Calculated properties

Li1 Rb1 Te3 Th1 [Cmcm, orthorhombic] was studied in hybrid DFT (HSE06), where its calculated energy band gap equals 2.24 eV.